First-principles data

HfZr2O6 (Immm), at 16 GPa by DFT-PBE -> calculated band gap 3.70 eV
CoCd2TeO6 (Fm-3m) by DFT-PBE -> density 6.846 g/cm³, lattice constant a 7.896 Å, mean distance from the Cd site to its 12 nearest neighbours 2.792 Å
In2SeS (R3m) by DFT (LDA) (remark: without LO-TO splitting) -> top optical phonon 267 cm⁻¹
BaNiIn4 (Pmma) by DFT-PBE -> energy of formation -0.30 eV per atom
CoTiF6 (Fm-3m) by DFT-r2SCAN (remark: not the ground state; doubtful: the run may have ended in a false, metastable or unconverged electronic or spin state) -> density of states within about 0.2 eV of the Fermi level 0.843 states/eV per atom
ZrTa2C3 (P-3m1), +2.4% uniaxial strain along [0001], other dimensions held by DFT-r2SCAN -> density of states within about 0.2 eV of the Fermi level 0.284 states/eV per atom, energy relative to the unstrained cell 11.02 meV/atom, uniaxial stress, positive in tension 12.53 GPa
ordered In0.25Ga0.25Sc0.5N (P3m1), P3m1 order with 40% unlike pairs by DFT-PBEsol -> energy relative to the P3m1 order with 20% unlike pairs 6.802 meV/atom
MgZn2O3 (Cm) by MACE-MPA-0 (machine-learned potential) -> volume 12.3 Å³ per atom
ordered Sn0.5Ge0.5 (R-3m) by DFT-r2SCAN -> lattice constant a 4.335 Å, lattice constant c 21.48 Å, density 5.452 g/cm³, mean distance to the nearest neighbour 2.626 Å, shortest distance from Ge to its first shell of neighbours 2.603 Å, longest distance from Ge to its first shell of neighbours 2.650 Å
ZrGeSiO6 (P2) by DFT-PBE -> calculated band gap 4.42 eV
ordered Sc0.75In0.25N (C2/m), -1.5% biaxial strain in the (001) plane by PET-OMAD-S+D3(BJ) (machine-learned potential) -> volume 11.0 Å³ per atom
ordered Sn0.125Si0.875 (P-4m2) by GFN1-xTB (tight binding) (remark: doubtful: the gap is so narrow that the bands may be crossed or inverted) -> calculated band gap 0.13 eV